DFT results

Compound, Symmetry, System, Functional, Remark, Result
bulk solid Fe₂(CO)₆(S₂), -, "molecular solid, space group: P1̄, formula units per primitive cell: 2", PBE0-D4//rev-vdW-DF2, "the same calculation in rev-vdW-DF2 missed its lab check on differences between like compounds; melting and decomposition are ignored; this method overstates metal-organics' vapor pressures, on average over tenfold", log10 of the vapor pressure in Pa (-25 °C) -1.5; log10 of the vapor pressure in Pa (25 °C) 1.5; log10 of the vapor pressure in Pa (75 °C) 3.6; sublimation temperature at a vapor pressure of 1 Torr 311 K
SiClF₂* dissociation to SiClF* + F* on Ni-terminated δ-Ni₂Si(100) (cell axes ordered b < a < c), -, -, harmonic transition-state theory on optB88-vdW//rev-vdW-DF2, the same calculation in rev-vdW-DF2 missed its lab check on barriers, "log10 of the forward rate constant in s⁻¹ (200 °C) 1.8; log10 of the forward rate constant in s⁻¹ (300 °C) 3.7; log10 of the forward rate constant in s⁻¹ (400 °C) 5.1; log10 of the backward rate constant in s⁻¹ (300 °C, per site at unit coverages) 10.5"
an isolated pair of neutral Cl and Ni atoms, -, "lowest electronic state found, classical scattering by the repulsive part of the potential, by centre-of-mass energy", scalar-relativistic LDA, not checked against measurements, momentum-transfer cross section (at 100 eV) 2.86 Å²; momentum-transfer cross section (at 300 eV) 1.75 Å²; momentum-transfer cross section (at 1000 eV) 0.942 Å²; momentum-transfer cross section (at 3000 eV) 0.448 Å²
wurtzite Al0.67Sc0.33N with La on 16.7% of the cation sites, -, "(0001) film at 0% biaxial strain, one quasi-random Al24Sc16La8N48 cell, lowest unconstrained path found for polarization reversal in 48 formula units", HSE06 on r2SCAN+rVV10 geometries, not checked against measurements, switching barrier 31.3 meV per formula unit
Lu3Ru, Pnma, "r2SCAN structure, axes c < a < b", LAK + Boltzmann transport with a constant mean free path, the same calculation in r2SCAN missed its lab check, ordinary weak-field Hall coefficient at 295 K (negative if electron-like) (field along a) -7.03 ×10⁻¹⁰ m³/C; ordinary weak-field Hall coefficient at 295 K (negative if electron-like) (field along b) -16.5 ×10⁻¹⁰ m³/C; ordinary weak-field Hall coefficient at 295 K (negative if electron-like) (field along c) -1.53 ×10⁻¹⁰ m³/C; ordinary weak-field Hall coefficient at 295 K (negative if electron-like) (averaged over directions) -8.34 ×10⁻¹⁰ m³/C
diamond cubic Si, Fd-3m, "In on Si's site next to interstitial C, in its lowest form at each charge", DD-r2SCAN, -, "relaxation volume (charge 0) 19.2 Å³; slope of the formation energy with tensile biaxial strain in the (001) plane (charge 0, minimum over orientations) -227 meV/%; slope of the formation energy with tensile biaxial strain in the (001) plane (charge 0, maximum over orientations) 3 meV/%; slope of the formation energy with tensile strain under uniaxial stress along [110] (charge 0, minimum over orientations) -147 meV/%; slope of the formation energy with tensile strain under uniaxial stress along [110] (charge 0, maximum over orientations) 66 meV/%"
aqueous-phase Si–Cl bond scission in Si(OH)₃-Cl by water (aided by HF), -, "with 3 extra water molecules treated explicitly, 1 mol L⁻¹ etchant, direct pathway involving no adduct", ωB97M-V/SMD//B3LYP-D4, this method missed its lab check, "Gibbs energy barrier at 25 °C (largest rise from the reactants or any minimum reached first) 51.3 kJ/mol; log10 of the Eyring rate per bond in s⁻¹ (25 °C, 1 mol/L of etchant) 3.8; log10 of the second-order Eyring rate constant per bond in L mol⁻¹ s⁻¹ (25 °C, dilute limit) 3.8"
clean ruthenium (0001) surface, -, "bis(2,4-dimethylpentadienyl)ruthenium adsorbed, A = 1.01 nm², P = 10 Pa", transition-state theory on rev-vdW-DF2//r2SCAN+rVV10, this method missed its lab check on desorption; crowded by its periodic images; the adsorbed molecule has a nearly broken bond, "log10 of the equilibrium fractional coverage by the intact molecule, ignoring reactions (250 °C) 0.0"
a-SiO₂ with an OH site density of 4.1 sites/nm², -, "reaction O-H* + Hf(NO3)4 → O-Hf(NO3)3* + HNO3 at a full inhibitor layer of (dimethylamino)trimethylsilane (bound by SiMe3(NMe2) + H* → SiC3H9* + C2H7N; 2.8 per nm²), less one molecule per cell,, A = 1.45 nm² per cell", optB88-vdW//r2SCAN+rVV10, not checked against measurements; one patch of a glass that a learned potential made; the slab has a lower form, "transition-state energy (relative to the separated reactants) -0.83 eV; activation barrier (from the adsorbed state) 0.32 eV; shift of the transition-state energy by the inhibitor (inhibited less uninhibited surface, each at its best site) -0.31 eV; reaction energy (from the separated reactants to the adsorbed products) -0.87 eV; reaction energy (from the separated reactants to the separated products) -0.03 eV"
In-Zn-O in the amorphous phase (In:Zn at. ratio 1:3), -, "O atom (bonded to 1 In and 3 Zn; 3.72 Å from the defect) at interstitial H (charge +1; as a hydroxyl; nearest metals Zn at 2.5 Å, Zn at 2.5 Å, Zn at 2.6 Å, Zn at 2.6 Å and Zn at 2.6 Å)", DFT (r2SCAN), such values missed their lab check; a learned potential made the glass; includes a lasting rearrangement of the glass, quadrupole coupling C_Q of ¹⁷O -3.44 MHz; field-gradient asymmetry η 0.28
cyclo[C(CH₂CH₃)CH₂CH₂CH₂CH₂] surface species on nickel (111), -, -, rev-vdW-DF2, "some starts fell apart, so it may be short-lived", shortest bond from adsorbate C to surface Ni 2.02 Å; longest C-C bond length within the adsorbate 1.55 Å
gaseous TiBr3, -, -, PBE0-D3(BJ), -, Ti-Br distance (centre to ligand) 2.337 Å; intrinsic atomic orbital charge on the central Ti 1.10 e; Bader charge on the central Ti 1.71 e
a-Al₂O₃ with an OH site density of 7.2 sites/nm², -, "reaction O-H* + AlMe3 → O-AlMe2* + CH4 (AlMe3 = trimethylaluminium) at a full inhibitor layer of acetic acid (bound by AcOH + OH* → C2H3O2* + H2O; 5.4 per nm²), less one molecule per cell,, A = 1.11 nm², P = 10 Pa", transition-state theory on ωB97M-V//r2SCAN+rVV10, not checked against measurements; an unconfirmed saddle; one patch of a glass that a learned potential made; the reference layer relaxed to a lower form; the slab has a lower form; with estimated vibrations, Arrhenius activation energy of the reaction from the adsorbed state (250 °C) 1.28 eV; log10 of the rate constant of the reaction from the adsorbed state in s⁻¹ (250 °C) 0.7; log10 of the reverse rate constant in s⁻¹ (250 °C) -7.6; log10 of the reaction probability per collision (250 °C) -4.1
gas-phase dissociative electron attachment e⁻ + RuCp(SiH3)(CO)2 → RuCp(CO)2 + SiH3⁻, -, -, PBE0-D3(BJ)//ωB97X-D3(BJ), not checked against measurements, thermochemical threshold energy at 0 K 1.74 eV
amorphous InGaZnO₄ with a low mass density of 5.53 g cm⁻³, -, "In atom (with a share of the trapped electrons; neighbours O at 2.12, 2.21, 2.24 and 2.42 Å; nearest metal In at 2.77 Å; 4.03 Å from the defect) at interstitial H (charge -1; as a hydroxyl; nearest metals Zn at 2.4 Å, Zn at 2.4 Å, Ga at 2.5 Å, In at 2.9 Å and Ga at 2.9 Å)", r2SCAN ΔSCF, "not checked against measurements; a learned potential made the glass; metals trap two of the electrons, and in HSE06 such forms are almost never as stable as charge +1; includes a lasting rearrangement of the glass; without the cell's charged background, about 0.2 eV higher per unit of positive charge", core-level In 3d binding-energy shift (relative to its element's mean in the defect-free film) -0.24 eV
"amorphous Si₃N₄ film surface with NH₂ and NH site densities of 4.3 and 4.3 nm⁻², respectively", -, "MoOF4 adsorbed on a full inhibitor layer of acetylacetone (enol) (bound by Hacac + NH2* → C5H7O2* + NH3; 3.4 per nm²), A = 1.16 nm² per cell", transition-state theory on optB88-vdW//r2SCAN+rVV10, not checked against measurements; one patch of a glass that a learned potential made; the slab has a lower form; with estimated vibrations, Arrhenius activation energy of molecular desorption (400 °C) 1.18 eV; log10 of the rate constant of molecular desorption in s⁻¹ (250 °C) 4.5; log10 of the rate constant of molecular desorption in s⁻¹ (400 °C) 7.1; log10 of the rate constant of molecular desorption in s⁻¹ (550 °C) 8.7
a-In-Ga-O (In:Ga = 1:1) containing an O_i defect, -, "charge -2, as an oxide ion, with O bonded to Ga at 1.91 Å, Ga at 2.00 Å, In at 2.26 Å, In at 2.38 Å", DFT (r2SCAN), a learned potential made the glass, "highest harmonic wavenumber of the defect's atoms, with the host held 571 cm-1; Bader charge of that O -1.32 e"
two-atom system of uncharged Mn and Te in free space, -, "collision treated classically, repulsive wall only, lowest state found, as a function of relative translational energy", scalar-relativistic ωB97M-V, not checked against measurements, momentum-transfer cross section (at 100 eV) 4.60 Å²; momentum-transfer cross section (at 300 eV) 2.85 Å²; momentum-transfer cross section (at 1000 eV) 1.49 Å²; momentum-transfer cross section (at 3000 eV) 0.783 Å²
I elimination from adsorbed cyclo[C(CH₂CH₃)(SiI₃)CHCHCHCH] to adsorbed cyclo[C(CH₂CH₃)(SiI₂)CHCHCHCH] plus adsorbed I on the Si-terminated NiSi₂(111) surface, -, -, rev-vdW-DF2, not checked against measurements, reaction energy (each species adsorbed separately) -1.21 eV
Ta, Im-3m, "randomly placed Al atoms on Ta sites, 3.0 per 100 lattice sites", r2SCAN on PBEsol geometries, -, rough share of the projected density of states at the Fermi level (on Ta) 100 %; rough share of the projected density of states at the Fermi level (on Al) 0.0 %
"bare Ru(0001) vs. methylated a-SiO₂ as a SiOCH model (2.8 nm⁻² Si-CH₃, 1.4 nm⁻² OH)", -, "initial uptake of tricarbonyl(trimethylenemethane)ruthenium after the inhibitor trimethylamine (100 Pa; a full layer wherever it stays), precursor pressure of 10 Pa", transition-state theory on optB88-vdW//r2SCAN+rVV10 (no better than guessing on published processes), "r2SCAN+rVV10 missed its lab check on sticking probabilities; first steps on ideal surfaces, not a film's selectivity; one patch of a glass that a learned potential made; the limits are for a further step that takes 1 s or no time; the slab may have a lower form; this approach missed its lab check on selectivity; uptake on Ru(0001) is rough; uptake on SiOCH may be too low", lower limit of log10 of the uptake rate on Ru(0001) over that on SiOCH (250 °C) -4.2; lower limit of log10 of the uptake rate on Ru(0001) over that on SiOCH (350 °C) -3.5; upper limit of log10 of the uptake rate on Ru(0001) over that on SiOCH (250 °C) -2.5; upper limit of log10 of the uptake rate on Ru(0001) over that on SiOCH (350 °C) 0.0
N on O's site in amorphous In-Ga-Zn oxide (In:Ga:Zn = 1:4:1), -, "at an O site originally bonded to Ga at 1.81 Å, Ga at 1.87 Å, Zn at 1.94 Å, Fermi level at the conduction band minimum, against ½N2 and ½O2", HISS, "a learned potential made the glass; not checked against measurements, and a related check on crystals missed; one site in one model", formation energy (charge +1) 6.50 eV; formation energy (charge -1) 3.38 eV
one Li atom on free-standing single-layer 1H-MoS₂ with a lone substitutional Nb on one Mo position, -, -, r2SCAN+rVV10, not checked against measurements, barrier to pass through the sheet from where it lands 5.54 eV
gaseous AlMe(OMe)2⁻, -, "doublet, anion of: dimethoxo(methyl)aluminium", ωB97X-D3(BJ), the ion is at best metastable, Al-C distance (center to ligand) 1.989 Å; Al-O distance (center to ligand) 1.770 Å; C-Al-O angle 109 degrees; O-Al-O angle 112 degrees